CuCdGaSe3 (space group Cm) by GW (G0W0 from HSE06) → calculated energy gap 0.8 eV
cubic SnIrHf (space group F-43m, cubic) by PET-OMat-S (machine-learned potential) → ΔEf -0.7 eV per atom